formula; symmetry; case; functional; remark; result
Rb₂PBr₅; I4mm; -; PET-OMat-S (machine-learned potential); -; V/N 38 Å3/atom
MgAu8Al2; P-1; neutral Au vacancy (13-fold site), 33-atom cell; DFT (PBEsol); -; D(E) averaged from about 0.4 eV below to about 0.4 eV above EF 0.259 states/eV per atom
LaBiO4; -; (001) film, about 10 Å thick (on the ordered crystal's own axes), with S for the outermost O; r2SCAN meta-GGA; -; electron affinity (EA) 5.4 eV
ordered In₀.₇₅Ga₀.₂₅As₀.₈₇₅Sb₀.₁₂₅; Cm; V_As× (site 5 of 7), 48-atom supercell, referenced to the pure elements; DFT-LDA; doubtful: it includes the strain energy of another functional's geometry; ΔEf 2.6 eV
OsCd₂C₆N₆; P3̄1m; -; DFT (PBEsol); -; "calculated largest eigenvalue gap in the neighborhood of the Fermi level 2.517 eV; calculated HOMO-LUMO gap 2.517 eV"
CaRu₂Zn₂B; P4/mmm; Co_Ru, sublattice concentration 1/8; r2SCAN+rVV10; -; D(E) averaged from about 0.4 eV below to about 0.4 eV above EF 0.584 states/eV per atom
Ta7Se12; C2/m; -; rVV10; -; bulk modulus K 61 GPa
(010) Sc₂Ge₂Se₅ surface; Cm; t_film = 10.9 Å; DFT (PBEsol); -; electron affinity (EA) 3.8 eV
rock-salt GaTe; Fm3̄m; Pt_Ga, sublattice concentration 1/27; optB88-vdW; doubtful; D(E) averaged from about 0.4 eV below to about 0.4 eV above EF 0.410 states/eV per atom
ZrZnInAl; Pmmm; Pb substituting for In, 1 in 8; HSE12s; -; D(E) averaged from about 0.4 eV below to about 0.4 eV above EF 0.243 states/eV per atom
(100) SrInAlTe₄ surface; P4/nbm; t_film = 4.1 Å; HSE06 hybrid DFT; -; electron affinity (EA) 3.4 eV
Mg₅Al₉; R3̄m; Zn_Al (site 1 of 3), sublattice concentration 1/36; DFT (PBEsol); -; D(E) averaged from about 0.4 eV below to about 0.4 eV above EF 0.416 states/eV per atom
Au₂GeBi₂; P1̄; -; PBEsol+D3(BJ); doubtful: it includes the strain energy of another functional's geometry; ΔHf 0.0 eV atom⁻¹
MgPb₃S₄; R3̄m; V_S× (next to 6 Pb), supercell of 32 atoms; HSE06 hybrid DFT; -; "calculated largest eigenvalue gap in the neighborhood of the Fermi level 0.697 eV; calculated HOMO-LUMO gap 0.697 eV"
ordered Mg₀.₅Zn₀.₅SiO₃; C2/c; -; DFT (PBEsol); -; calculated direct gap Eg,dir 4.206 eV
CrRhPt₄; Cm; -; DFT (PBEsol); -; V/N 14 Å3/atom